formula; space group; system; theory; remark; E_surf [J/m^2]; experiment
(110) InP surface; -; 6.3 Å thick; PBE+D3(BJ); doubtful: it includes the strain energy of another functional's geometry; 0.84; surface energy = 0.86 J/m² ((110) face, fracture surface energy)
(001) scheelite-type ZrGeO4 surface; -; 10.5 Å thick; GGA-PBE; doubtful: it includes the strain energy of another functional's geometry; 0.81; -
TiAu4; I4/m; (110) surface, 13.7 Å film; WC; doubtful: it includes the strain energy of another functional's geometry; 1.47; -
(111) L12 Cu3Al surface; Pm-3m, no. 221; 6.4 Å thick; EAM (force field); -; 1.40; -
(101) V4TiSi3 surface; I4/mcm, no. 140; 10.6 Å thick; DFT-LDA; doubtful: it includes the strain energy of another functional's geometry; 2.44; -
(010) ordered Al0.25Ga0.75As surface; Cm, no. 8; 4.0 Å thick; PET-MAD-S 1.6 (machine-learned potential); -; 0.56; -
CuAl3; P-3m1; (10-10) surface, 7.3 Å film; WC; doubtful: it includes the strain energy of another functional's geometry; 0.74; -
TiTaGe2Si2; C2; (100) surface, 6.4 Å film; GGA-PBEsol; -; 1.96; -
stishovite (SiO2); P4_2/mnm, no. 136; (110) face, 5.9 Å thick; PBE+D3(BJ); doubtful: it includes the strain energy of another functional's geometry; 1.40; SiO2 (amorphous): mean surface energy = 0.26 J/m² (296 K, total surface energy, anhydrous, heat of solution)
(010) Al2RuN3 surface; Pmmn, no. 59; 4.2 Å thick; DFT-LDA; doubtful: it includes the strain energy of another functional's geometry; 1.61; -
(11-20) IrRuSi4 surface; R-3m, no. 166; 6.0 Å thick; PET-OMat-S (machine-learned potential); -; 1.26; -
wurtzite ZnSe; P63mc; (10-10) surface, 6.9 Å film; GGA-PBEsol; -; 0.36; ZnSe (F-43m): surface energy = 0.6 J/m² ((110) face, fracture energy, fracture experiments)
RuCo4; C2/m; (001) surface, 15.8 Å film; vdW-DF-C09; doubtful: it includes the strain energy of another functional's geometry; 3.54; -
(010) V2CoSe4 surface; C2/m, no. 12; 8.3 Å thick; r²SCAN; doubtful: it includes the strain energy of another functional's geometry; 0.74; -
(100) Pt2LaGeSi surface; P4/nmm, no. 129; 8.7 Å thick; GGA-PBEsol; doubtful: it includes the strain energy of another functional's geometry; 1.33; -
(100) SnSb surface; I-4m2, no. 119; 11.9 Å thick; MACE-MPA-0 (machine-learned potential); -; 0.28; -
(100) ThHfSi2O8 surface; I-4m2, no. 119; 6.9 Å thick; GGA-PBEsol; -; 0.82; -
Ga3AsSb2; P3m1; (11-20) surface, 8.5 Å film; GGA-PBE; doubtful: it includes the strain energy of another functional's geometry; 0.42; -
(010) GaAlIn3As5 surface; Cm, no. 8; 4.2 Å thick; GGA-PBEsol; -; 0.51; -
GeBiTe2; R-3m; (11-20) surface, 6.2 Å film; PET-OMAD-S (machine-learned potential); -; 0.48; -
orthorhombic NiGe; Pnma; (001) surface, 8.6 Å film; r²SCAN; -; 1.57; -
(110) VTaC2 surface; P4/mmm, no. 123; 4.3 Å thick; WC; doubtful: it includes the strain energy of another functional's geometry; 1.86; -
WRuP2; Pmn21; (010) surface, 5.8 Å film; PET-MAD-S 1.6 (machine-learned potential); -; 2.38; -
(11-20) NiCoGeSi3 surface; R3m, no. 160; 5.8 Å thick; DFT-LDA; doubtful: it includes the strain energy of another functional's geometry; 1.76; -